Relaxed structures from a DFT study of the gas-phase protolysis PtCl2(CO)2 + H2O2 → Pt(OOH)Cl(CO)2 + HCl

They can include metastable forms and fragments. Learned potentials proposed many of the starting structures.

A free molecule (2 C, 1 Cl, 1 H, 4 O and 1 Pt atoms, singlet), relaxed in ωB97X-D3(BJ):
9
pbc="F F F"
Pt 0.259 0.352 -0.395
C 0.157 2.255 -0.483
O 0.105 3.38 -0.573
C -0.532 0.199 1.342
O -1 0.145 2.368
Cl 1.205 0.467 -2.47
O 0.488 -1.584 -0.537
O -0.08 -2.266 0.598
H -0.601 -2.949 0.151

The reactants' complex (2 C, 2 Cl, 2 H, 4 O and 1 Pt atoms, singlet), relaxed in ωB97X-D3(BJ):
11
pbc="F F F"
Pt 1.112 -0.432 -0.377
C -0.556 -1.308 -0.733
O -1.532 -1.837 -0.925
C 1.386 0.27 -2.121
O 1.579 0.704 -3.145
Cl 3.085 0.593 0.141
Cl 0.92 -1.22 1.773
O -1.938 0.246 1.66
H -1.094 -0.161 1.948
O -1.493 1.152 0.65
H -1.469 1.994 1.129
